Computed values

According to HSE06, a Pb_Mg center (site 1 of 5) in BiIn3Mg12 (P4/mmm) (substitution level 1/24) has a DOS within ~0.4 eV of EF of 0.339 states/eV per atom.
At the HISS level, a S_C center in tetragonal yttrium dicarbide (I4/mmm) (with 6.25% sulfur) shows a DOS within ~0.4 eV of EF of 0.190 states/eV per atom.
At the BEEF-vdW level, ZnCuHf4 (P4/mcc) shows a DOS within ~0.4 eV of EF of 1.119 states/eV per atom.
At the WC level, GaZr2C (R-3m) shows a DOS within ~0.4 eV of EF of 0.395 states/eV per atom.
At the r²SCAN level, CuNi3S8 (R-3) (remark: doubtful: the cells may be in different spin or electronic states, so their differences needn't come from the stated change) shows a DOS within ~0.4 eV of EF of 0.631 states/eV per atom.
According to BEEF-vdW, As substituting for Se (site 3 of 4) in TaMo3S4Se4 (P1) (1 in 8) has a DOS within ~0.4 eV of EF of 0.449 states/eV per atom.
At the r2SCAN+D4 level, Zn4Ag (C2/m) shows a DOS within ~0.4 eV of EF of 0.265 states/eV per atom.
According to PBEsol, a neutral Al vacancy (next to 8 Al, 2 Cu and 2 Ta) in TaCuAl6 (P4/mmm) (32-atom cell) has a DOS within ~0.4 eV of EF of 0.472 states/eV per atom.